Task: estimate the r2SCAN result for HfMoAg (space group P4/nmm, no. 129).
Answer: Hf-site Vzz 11.3 ×10²¹ V/m², Hf-site field-gradient asymmetry parameter 0.00, absolute value of the nuclear quadrupole coupling constant of hafnium 920 MHz, highest Hf NQR frequency 197 MHz, Mo-site Vzz 0.84 ×10²¹ V/m² and Mo-site field-gradient asymmetry parameter 0.00

Task: estimate the r2SCAN result for Pd3InAl (space group P21/m, no. 11).
Answer: In-site Vzz -13.3 ×10²¹ V/m², In-site field-gradient asymmetry parameter 0.70, absolute value of the nuclear quadrupole coupling constant of indium 249 MHz, highest In NQR frequency 39.8 MHz, Al-site Vzz -3.09 ×10²¹ V/m² and Al-site field-gradient asymmetry parameter 0.24

Q: What does r2SCAN give for TaV2Al4 (space group I4/mmm, no. 139)?
A: The Ta-site Vzz is 8.39 ×10²¹ V/m², the Ta-site field-gradient asymmetry parameter is 0.00, the absolute value of the nuclear quadrupole coupling constant of tantalum is 643 MHz, the highest Ta NQR frequency is 138 MHz, the V-site Vzz is -5.31 ×10²¹ V/m² and the V-site field-gradient asymmetry parameter is 0.00.

Q: What does r2SCAN give for Ta2Cu (space group I4/mcm, no. 140)?
A: The Ta-site Vzz is -6.64 ×10²¹ V/m², the Ta-site field-gradient asymmetry parameter is 0.25, the absolute value of the nuclear quadrupole coupling constant of tantalum is 509 MHz, the highest Ta NQR frequency is 108 MHz, the Cu-site Vzz is 4.12 ×10²¹ V/m² and the Cu-site field-gradient asymmetry parameter is 0.00.

Q: What does r2SCAN give for CsSr(N3)3 (space group C2/c, no. 15)?
A: The Cs-site Vzz is -6.19 ×10²¹ V/m², the Cs-site field-gradient asymmetry parameter is 0.44, the absolute value of the nuclear quadrupole coupling constant of cesium is 0.514 MHz, the highest Cs NQR frequency is 0.108 MHz, the Sr-site Vzz is -2.07 ×10²¹ V/m² and the Sr-site field-gradient asymmetry parameter is 0.73.

Q: What does r2SCAN give for SrNiSi (space group Pnma, no. 62)?
A: The Sr-site Vzz is -4.43 ×10²¹ V/m², the Sr-site field-gradient asymmetry parameter is 0.75, the absolute value of the nuclear quadrupole coupling constant of strontium is 32.6 MHz, the highest Sr NQR frequency is 5.18 MHz, the Ni-site Vzz is -3.17 ×10²¹ V/m² and the Ni-site field-gradient asymmetry parameter is 0.71.

Q: What does r2SCAN give for K2Na2IO6 (space group C2/m, no. 12)?
A: The K-site Vzz is -3.72 ×10²¹ V/m², the K-site field-gradient asymmetry parameter is 0.89, the absolute value of the nuclear quadrupole coupling constant of potassium is 5.43 MHz, the highest K NQR frequency is 3.05 MHz, the Na-site Vzz is 1.47 ×10²¹ V/m² and the Na-site field-gradient asymmetry parameter is 0.16.

Task: estimate the r2SCAN result for CaZr4Rh5 (space group P4/mmm, no. 123).
Answer: Ca-site Vzz -2.98 ×10²¹ V/m², Ca-site field-gradient asymmetry parameter 0.00, absolute value of the nuclear quadrupole coupling constant of calcium 2.94 MHz and highest Ca NQR frequency 0.630 MHz